AlN in the NaCl (B1) structure containing 8.33% zinc and 8.33% zirconium on the metal sites, fully relaxed, single Al₄₀Zn₄Zr₄N₄₈ SQS; HSE06 on r²SCAN+rVV10 geometries (remark: this method missed its lab check); computed band gap (counting any defect levels): 3.05 eV
tetragonal (P42/nmc) ZrO2 with Al on 6.25% of the cation sites and compensating vacancies on 1.56% of the O sites, stress-free, one quasi-random Zr30Al2O63 cell; HSE06 on r²SCAN+rVV10 geometries (remark: not checked against measurements); computed band gap (counting any defect levels): 5.42 eV
layered hexagonal AlN alloyed with Sc (33.3% of the cation sublattice), flat layers imposed, lattice-matched in plane to wurtzite (0001), biaxially strained by 0%, one SQS supercell (Al₃₂Sc₁₆N₄₈); HSE06 on r²SCAN+rVV10 geometries (remark: this method missed its lab check); computed band gap (counting any defect levels): 2.49 eV
antipolar orthorhombic Pbca ZrO₂ with a gadolinium cation fraction of 6.25% and a compensating oxygen-vacancy concentration of 1.56% of O sites, fully relaxed, single Zr₃₀Gd₂O₆₃ SQS; HSE06 on r²SCAN+rVV10 geometries (remark: not checked against measurements; 4f levels left out); computed band gap (counting any defect levels): 4.92 eV
tetragonal P42/nmc phase of ZrO₂ with Al (12.5% of cation sites) and Ge (6.25% of cation sites), charge-balanced by vacancies on 3.12% of the O sublattice, fully relaxed, single Zr₂₆Al₄Ge₂O₆₂ SQS; HSE06 (remark: not checked against measurements; the tetragonal cell is distorted, and is tetragonal only on average); computed band gap (counting any defect levels): 5.45 eV
a (111) superlattice of perovskite SrTiO3 and BaTiO3, 3 and 1 cation planes in turn, stress-free, space group Cm; DD-PBE0 on r²SCAN+rVV10 geometries (remark: not checked against measurements); computed band gap: 3.44 eV
polar orthorhombic (Pca21) HfO2 with Gd on 12.5% of the cation sites, Ge on 6.25% of the cation sites and compensating vacancies on 3.12% of the O sites, stress-free, one quasi-random Hf26Gd4Ge2O62 cell; HSE06 on r²SCAN+rVV10 geometries (remark: not checked against measurements; 4f levels left out); computed band gap (counting any defect levels): 5.27 eV
polar orthorhombic (Pca21) HfO2 with Al on 6.25% of the cation sites and compensating vacancies on 1.56% of the O sites, clamped to the polar phase's (111) plane at -1% biaxial strain, in its own lowest orientation, one quasi-random Hf30Al2O63 cell; r2SCAN (remark: not checked against measurements); computed band gap (counting any defect levels): 4.38 eV
rutile TiO2 with 4 interstitial H and 1 Ti vacancy in 8 formula units, lowest arrangement found, stress-free, space group P1; HSE06 on r²SCAN+rVV10 geometries (remark: not checked against measurements); computed band gap: 3.89 eV
Sc-substituted polar orthorhombic HfO₂ with Sc on 6.25% of cation sites, having compensating vacancies on 1.56% and uncompensated vacancies on 3.12% of its O sites, cell relaxed to zero stress, single Hf₃₀Sc₂O₆₁ SQS, all units switched together through Pbcm, oxygen penetrating the cation planes; HSE06 on r²SCAN+rVV10 geometries; computed band gap (at the transition state): 1.88 eV
sphalerite-type AlN with Lu occupying 8.33% of the cation sublattice, fully relaxed, single Al₄₄Lu₄N₄₈ SQS; HSE06 on r²SCAN+rVV10 geometries (remark: this method missed its lab check); computed band gap (counting any defect levels): 4.34 eV
monoclinic (P21/c) HfO2 with Mn on 6.25% of the cation sites and compensating vacancies on 3.12% of the O sites, stress-free, one quasi-random Hf30Mn2O62 cell; HSE06 (remark: not checked against measurements); computed band gap (counting any defect levels): 3.54 eV
layered hexagonal (held flat) AlN with Zn on 8.33% of the cation sites and Ti on 8.33% of the cation sites, stress-free, one quasi-random Al40Zn4Ti4N48 cell; HSE06 on r²SCAN+rVV10 geometries (remark: this method missed its lab check); computed band gap (counting any defect levels): 2.57 eV
SrSnO₃ crystallized in a perovskite lattice, biaxially strained (111) film, ε = +2%, space group P21/c; DD-PBE0 on r²SCAN+rVV10 geometries (remark: not checked against measurements); computed band gap: 3.76 eV
Sr-doped polar orthorhombic HfO₂ (Pca2₁) with Sr on 3.12% of cation sites and charge-compensating vacancies on 1.56% of O sites, (111)-oriented film at +1% epitaxial strain, biaxial, one Hf₃₁SrO₆₃ special quasirandom structure, uniform switching through the t-phase; HSE06 on r²SCAN+rVV10 geometries (remark: the tetragonal structure is distorted); computed band gap (at the transition state): 5.80 eV
monoclinic (P21/c) ZrO2 with Ce on 6.25% of the cation sites, clamped to the polar phase's (001) plane at +2% biaxial strain, in its own lowest orientation, one quasi-random Zr30Ce2O64 cell; r²SCAN+rVV10 (remark: not checked against measurements); computed band gap (counting any defect levels): 2.48 eV
180° domain wall on (110) in polar orthorhombic (Pca21) Zr₀.₇₅Hf₀.₂₅O₂, a twin that exchanges a and b, by the operation (b,-a,-c), cations ordered with one Hf in each 12-atom cell; r²SCAN+rVV10 (remark: not checked against measurements); computed band gap (of a single domain, on the supercell's k-mesh): 4.48 eV; computed band gap (with the walls, on the supercell's k-mesh): 4.28 eV; valence band edge relative to a single domain's: 0.05 eV; conduction band edge relative to a single domain's: -0.15 eV
wurtzite AlN with Sc on 25% of the cation sites, (0001) film at +3% biaxial strain, one quasi-random Al36Sc12N48 cell, lowest unconstrained path found for polarization reversal in 48 formula units; HSE06 on r²SCAN+rVV10 geometries; computed band gap (at the transition state): 3.74 eV
hexagonal wurtzite AlN with compensating cation and N vacancies at sublattice site fractions of 4.17% and 4.17% respectively, unstrained Al₄₆N₄₆ supercell; r²SCAN+rVV10 (remark: the same calculation in HSE06 missed its lab check); computed band gap (counting any defect levels): 1.90 eV
Ba-doped SrTiO₃ perovskite (3 Ba replacing Sr per 4 f.u.), lowest arrangement found, (110) film clamped to the lattice of SrRuO3, space group Pmm2; DD-PBE0 on r²SCAN+rVV10 geometries (remark: not checked against measurements; for one orientation of the dopants); computed band gap: 3.47 eV
perovskite SrTiO3 with 1 Ba for Sr in 4 formula units, (001) film clamped to the lattice of LaNiO3, space group Cmm2; HSE06 on r²SCAN+rVV10 geometries (remark: not checked against measurements; for one orientation of the dopants); computed band gap: 3.61 eV
wurtzite GaN with Sc on 8.33% of the cation sites, stress-free, one quasi-random Ga44Sc4N48 cell; HSE06 on r²SCAN+rVV10 geometries (remark: this method missed its lab check); computed band gap (counting any defect levels): 3.43 eV
Hf₀.₅Zr₀.₅O₂ doped with 6.25% W (cation-site basis) in the polar orthorhombic Pca2_1 phase, with 3.12% cation vacancies (cation-site basis) as charge compensation, cell relaxed to zero stress, single Zr₁₅Hf₁₄W₂O₆₄ SQS, all units switched together through Pbcm, oxygen penetrating the cation planes; HSE06 on r²SCAN+rVV10 geometries; computed band gap (at the transition state): 3.86 eV
tetragonal (P42/nmc) Hf0.5Zr0.5O2 with Y on 12.5% of the cation sites and compensating vacancies on 3.12% of the O sites, clamped to the polar phase's (001) plane at +2% biaxial strain, in its own lowest orientation, one quasi-random Hf14Zr14Y4O62 cell; HSE06 on r²SCAN+rVV10 geometries (remark: not checked against measurements; the tetragonal cell is distorted, and is tetragonal only on average); computed band gap (counting any defect levels): 5.50 eV
layered hexagonal GaN alloyed with Gd (16.7% of the cation sublattice), flat layers imposed, lattice-matched in plane to wurtzite (0001), biaxially strained by 0%, one SQS supercell (Ga₄₀Gd₈N₄₈); r2SCAN (remark: the same calculation in HSE06 missed its lab check; 4f levels left out); computed band gap (counting any defect levels): 2.00 eV
TiO₂ in the rutile structure, (101)-oriented film, 50% of the strain needed to match MoO₂, P1 symmetry; HSE06 on r²SCAN+rVV10 geometries (remark: not checked against measurements; its symmetry isn't settled); computed band gap: 3.47 eV
layered hexagonal ZnO alloyed with Mg (41.7% of the cation sublattice), flat layers imposed, fully relaxed, single Zn₂₈Mg₂₀O₄₈ SQS; r²SCAN+rVV10 (remark: the same calculation in HSE06 missed its lab check); computed band gap (counting any defect levels): 2.06 eV
Gd-Ta co-doped m-ZrO₂ (P21/c), 12.5 cat% Gd and 12.5 cat% Ta, fully relaxed, single Zr₂₄Gd₄Ta₄O₆₄ SQS; HSE06 (remark: not checked against measurements; 4f levels left out); computed band gap (counting any defect levels): 5.00 eV
anatase TiO₂ co-doped with 1 Ga on Ti and 1 Cl on O sites per 16 formula units, lowest-energy config. found, stress σ = 0, s.g. P1; DD-PBE0 on r²SCAN+rVV10 geometries (remark: not checked against measurements); computed band gap: 3.58 eV
tetragonal P42/nmc Hf₀.₅Zr₀.₅O₂, lattice-matched to the polar phase's (101) plane under +3% biaxial strain, own minimum-energy orientation, cation disorder from a single Hf₁₆Zr₁₆O₆₄ SQS; HSE06 on r²SCAN+rVV10 geometries (remark: not checked against measurements; the tetragonal cell is distorted, and is tetragonal only on average); computed band gap: 5.87 eV
wz-Al₀.₇₅Sc₀.₂₅N with a cation-site Y concentration of 4.17%, fully relaxed, single Al₃₄Sc₁₂Y₂N₄₈ SQS; HSE06 on r²SCAN+rVV10 geometries (remark: this method missed its lab check); computed band gap (counting any defect levels): 4.69 eV
HfO₂:(Ta,N) in the polar Pca2₁ phase, 3.12% cation-site Ta and 1.56% anion-site N, zero stress, single Hf₃₁TaO₆₃N SQS cell, homogeneous polarization switching with polar and spacer layers interchanged; HSE06 on r²SCAN+rVV10 geometries (remark: another path to the same state is lower); computed band gap (at the transition state): 5.43 eV